Computed values

r²SCAN run on MgPt6Al [No. 123], neutral Al-site vacancy, cell size N_atoms = 32 finished: avg. 1NN radial relaxation around the defect (+ outward, − inward) = -0.011 Å, displacement d_max of the most displaced host atom = 0.018 Å
HSE run on Sc5SbSe4(100) [No. 71], slab thickness = 11.0 Å finished: average DOS within approximately ±0.2 eV of the Fermi level = 0.453 states/eV per atom
mBEEF run on potassium tantalate (KTaO3) [No. 221], Cr at the Ta position, 12.5% Cr-doped finished: net spin magnetic moment per cell = 1 μ_B, maximum local spin moment = 1.066 μ_B
LDA run on Mn5Cr3Co4Ge4 [No. 215] (remark: doubtful) finished: average DOS within approximately ±0.4 eV of the Fermi level = 0.561 states/eV per atom, spin polarization around the Fermi energy = 40.33 %, maximum local spin moment = 2.423 μ_B
HSE run on CrSeI [P21/m], sheet, 1 layer finished: theoretical E_gap = 1.6 eV
GGA-PBEsol run on Mn3Co2 [No. 15] finished: formation enthalpy = 0.0 eV/atom
HSE run on LaPtSbO6 [No. 149] finished: mean atomic volume = 14 Å3/atom
rVV10 run on silicon diselenide (SiSe2) [No. 14], Ag at the Si position (site 1 of 2), 6.25% Ag-doped finished: net spin magnetic moment per cell = 1 μ_B, maximum local spin moment = 0.160 μ_B
GGA-PBEsol run on Pd5S2(001) [No. 15], slab thickness = 10.7 Å finished: surface energy = 0.9 J/m^2
rSCAN run on PbTaNbV2O11 [No. 160] (remark: doubtful: it includes the strain energy of another functional's geometry) finished: formation enthalpy = -2.7 eV/atom
r²SCAN run on zinc-blende BP [F-43m], Sb substituting for B, 1 in 27 finished: lattice parameter along the a axis = 4.587 Å, mean distance between the dopant and its 4 nearest neighbours = 2.373 Å, atomic volume change ΔΩ/Ω_0 = 3.344 %
HSE run on Cd2SPo(110) [No. 122], slab thickness = 4.4 Å finished: surface energy = 0.2 J/m^2
r²SCAN run on HfTa2Pt2S10 [No. 2], Cl at the S position (next to 1 Hf and 2 Ta), site fraction 1/20 (remark: doubtful: it includes the strain energy of another functional's geometry) finished: energy of substitution = -0.3 eV
r²SCAN run on Ti5In4Al(101) [No. 123], slab thickness = 8.7 Å finished: mean nearest-neighbour (NN) spacing = 2.790 Å, extent of the slab's atomic coordinates along the surface normal = 7.885 Å, minimum distance between any two atoms = 2.582 Å
r²SCAN run on TiRu3Al2 [No. 123] finished: average DOS within approximately ±0.2 eV of the Fermi level = 0.637 states/eV per atom
PET-OMat-S (machine-learned potential) run on Ni2In3 [No. 164], W at the Ni position, site fraction 1/12 finished: energy of substitution = 2.8 eV